DFT results

formula  symmetry  system  method  result
Bi2InFeO6  R3  V_O^0 (4-fold site), periodic cell with 30 atoms  PBEsol+DMFT  maximum PM-phase persistent d-shell moment 4.724 Bohr magnetons; maximum equal-time d-shell moment 4.750 Bohr magnetons
HfTi3C2  P-3m1  Mn_Hf, with 16.7% manganese  PBEsol+DMFT  maximum PM-phase persistent d-shell moment 1.338 Bohr magnetons; maximum equal-time d-shell moment 2.356 Bohr magnetons
BeCuSeTe  Cc  -  PBEsol+DMFT  maximum PM-phase persistent d-shell moment 0.018 Bohr magnetons; maximum equal-time d-shell moment 0.367 Bohr magnetons; quasiparticle mass enhancement 1.004
Co4ZnSi3  R3  -  PBEsol+DMFT  maximum PM-phase persistent d-shell moment 0.242 Bohr magnetons; maximum equal-time d-shell moment 1.339 Bohr magnetons; quasiparticle mass enhancement 1.438
Mo3VS3Te5  P1  -  PBEsol+DMFT  maximum PM-phase persistent d-shell moment 0.386 Bohr magnetons; maximum equal-time d-shell moment 1.885 Bohr magnetons
Y2FeC2  C2/m  neutral Y vacancy (5-fold site), 30-atom cell  PBEsol+DMFT  maximum PM-phase persistent d-shell moment 0.936 Bohr magnetons; maximum equal-time d-shell moment 1.958 Bohr magnetons
Li2MnTeO6  C2  H_i^0, periodic cell with 30 atoms  PBEsol+DMFT  maximum PM-phase persistent d-shell moment 3.882 Bohr magnetons; maximum equal-time d-shell moment 3.974 Bohr magnetons
CrNi4  I4/m  (001)-oriented surface, 3.4 Å slab  PBEsol+DMFT  maximum PM-phase persistent d-shell moment 4.602 Bohr magnetons; maximum equal-time d-shell moment 4.650 Bohr magnetons
ScFe4As2  P42/mnm  (100)-oriented surface, 6.9 Å slab  PBEsol+DMFT  maximum PM-phase persistent d-shell moment 2.226 Bohr magnetons; maximum equal-time d-shell moment 2.563 Bohr magnetons
TaNbVC2  R3m  -  PBEsol+DMFT  maximum PM-phase persistent d-shell moment 0.126 Bohr magnetons; maximum equal-time d-shell moment 1.750 Bohr magnetons
Sc5MoN6  C2/m  -  PBEsol+DMFT  maximum PM-phase persistent d-shell moment 0.913 Bohr magnetons; maximum equal-time d-shell moment 1.900 Bohr magnetons; quasiparticle mass enhancement 1.743
MnCo2Sn  P4/mmm  -  PBEsol+DMFT  maximum PM-phase persistent d-shell moment 3.599 Bohr magnetons; maximum equal-time d-shell moment 3.739 Bohr magnetons